Computed values

With HISS, we obtain for a near-interface V_O–F complex for SiO2 on polar-face 4H-SiC (in a-SiO2 2.6 Å from interface 1, the Si-face 4H-SiC(0001)/a-SiO2 interface) (remark: one site in one model; not checked against measurements) an E_bind relative to an isolated F atom (Fermi energy at the 4H-SiC VBM, positive for exothermic binding) of 5.13 eV and a fluorine binding energy referenced to the isolated atom (Fermi energy at the center of the 4H-SiC bandgap, positive if favorable) of 5.23 eV.
With LC-ωPBE-D3(BJ)/SMD//B3LYP-D4, we obtain for the aqueous cleavage of the Si-N bond of SiF3-NHSiH3 (a cluster model of silicon nitride) by acid hydrolysis with H3O⁺ (2 further explicit waters, etchant at 1 mol/L, associative path) (remark: this method missed its lab check; the change with temperature is unreliable; ωB97M-V's Si-N barriers are far below those from measured etch rates) a log10 of the pseudo-first-order Eyring rate constant per bond in s⁻¹ at 80 °C and 1 mol/L etchant of 3.2 and a log10 of the pseudo-first-order Eyring rate constant per bond in s⁻¹ at 160 °C and 1 mol/L etchant of 3.6.
With r2SCAN meta-GGA, we obtain for an O atom (bonded to 1 In and 2 Zn; 3.74 Å from the defect) at interstitial H (charge +1; as a hydroxyl; nearest metals Zn at 2.4 Å, Zn at 2.5 Å, Zn at 2.5 Å, Zn at 2.6 Å and In at 2.7 Å) in amorphous indium-zinc oxide (1:5 In:Zn) (remark: such values missed their lab check; a learned potential made the glass) a C_Q(¹⁷O) of 5.16 MHz and an asymmetry parameter of the nuclear quadrupole interaction of 0.68.
With r2SCAN-D4/SMD//B3LYP-D4, we obtain for the aqueous oxidation of the Si-Ge bond of SiH2-Ge on an edge of a ten-atom cage cut from silicon and capped with H, as on a (100) face, with Si elsewhere (a cluster model of SiGe) by peracetic acid (3 further explicit waters, etchant at 1 mol/L, one-step oxidation) (remark: this method missed its lab check) a G(reactant complex) − G(separated reactants) at 25 °C of 24.7 kJ mol⁻¹ and a ΔG(separated reactants → product complex) at 25 °C of -365.7 kJ mol⁻¹.
With ωB97M-V//ωB97X-D3(BJ), we obtain for gas-phase ligand exchange between Al(CH3)2Cl and SnCl4 to form Al(CH3)Cl2 and Sn(CH3)Cl3 (remark: not checked against measurements) an enthalpy change from reactants to products at 298 K of -87.9 kJ mol⁻¹, a Gibbs free energy change for the reaction at 100 °C and 1 bar of -91.6 kJ mol⁻¹, a Gibbs free energy change for the reaction at 200 °C and 1 bar of -92.7 kJ mol⁻¹, a Gibbs free energy change for the reaction at 300 °C and 1 bar of -93.7 kJ mol⁻¹ and a Gibbs free energy change for the reaction at 400 °C and 1 bar of -94.8 kJ mol⁻¹.
Calculations on a single Hf adatom on clean GaN(10-10) with DFT (PBEsol) (remark: the same calculation in r2SCAN+rVV10 missed its lab check on metal adatoms; the adatom is metastable, as it's lower once it enters or rearranges the surface) yield an adatom adsorption energy, E_ads = E(slab+atom) − E(slab) − E(atom) of -6.174 eV.
Calculations on an isolated Mn adatom on Cu(110) under 3% biaxial tensile strain with transition-state theory on RPBE with r2SCAN+rVV10's prefactor (remark: not checked against measurements; the adatom is metastable, as it's lower once it enters or rearranges the surface) yield a hop frequency per pathway in the second easiest direction at 25 °C of 3.2e-05 s⁻¹, a hop frequency per pathway in the second easiest direction at 100 °C of 0.083 s⁻¹, a hop frequency per pathway in the second easiest direction at 250 °C of 650 s⁻¹ and a hop frequency per pathway in the second easiest direction at 400 °C of 93000 s⁻¹.
With PBEsol with a finer k-mesh on r2SCAN+rVV10 geometries, we obtain for a shorted capacitor of polar (Pca21) Hf0.5Zr0.5O2 (001) between W(110) electrodes (8 cation planes thick, ordered alloy, bcc W strained to fit the film, abrupt single-domain model, polarization counted from cubic fluorite, with Ti in place of all the outermost cations at its top interface, at the top electrode) (remark: the same calculation in r2SCAN+rVV10 missed its lab check; includes any change in the interface's bonding) an electron barrier with polarization pointing away from the electrode minus that with it pointing toward the electrode of -0.33 eV.
Calculations on the (Mg(Hf)–La(Hf)) defect complex in HfO2 (hafnium dioxide) [#29] (charge 0, spin 1/2, about C1 symmetry, nucleus: O with 2 Hf at 2.03 Å and 1 La at 2.37 Å, 2.54 Å from the atom with the most spin) with HSE06 hybrid DFT (remark: the electron may be partly the host's own) yield an isotropic hyperfine parameter a for ¹⁷O of -13.3 MHz, a ¹⁷O anisotropic hfi parameter (A∥ − a)/2 of -13.9 MHz, a Voronoi spin population of the atom of 0.080 electrons, a l = 0 projected spin population in the atom's PAW sphere of 0.002 electrons and a p-orbital spin population in the atom's PAW sphere of 0.071 electrons.
With HSE06 on r2SCAN geometries, we obtain for GaAlAs2 (P-4m2) containing 1.4×10²¹ Si atoms/cm³ in place of 12.5% of the Ga atoms (ordered alloy, periodically repeated neutral dopants, lattice constants fixed at the undoped r2SCAN values, no SOC) (remark: not checked against measurements) an E(lowest split CBM level, doped) − E_CBM(undoped) of -0.334 eV, a spectral weight of the lowest CBM-derived level of 46 %, a doping-induced shift of the second-lowest level of the split conduction band edge of -0.098 eV and an unfolded spectral weight of the second-lowest component of the split conduction band minimum of 49 %.
With rev-vdW-DF2, we obtain for SiCl4 adsorbed on Ru/Si-terminated CsCl-type RuSi(110) precovered with 2.1 tmm per nm² (0.97 nm² cell, tmm: trimethylenemethane) a r(Cl–Si) within the adsorbate of 2.04 angstrom.
Calculations on the (V(Al)–Si(Al)) defect complex in wurtzite aluminium nitride (spin state with total moment 2 μB for defect charge +2 and 3 μB for defect charge +1, metastable form of the defect at charge +2) with DD-r2SCAN (remark: may be a broken-symmetry spin state; the spin is unsure; the pair isn't bound at some charges; such values missed their lab check) yield a relaxation energy in charge state +2, from the equilibrium geometry of charge state +1 of 0.86 eV, a S (q = +2, from the q = +1 geometry) of 13, an effective harmonic phonon energy of the q = +2 potential energy curve in the +2/+1 configuration coordinate diagram of 59 meV, a relaxation energy in charge state +1, from the equilibrium geometry of charge state +2 of 0.76 eV, a S (q = +1, from the q = +2 geometry) of 11 and an effective harmonic phonon energy of the q = +1 potential energy curve in the +2/+1 configuration coordinate diagram of 60 meV.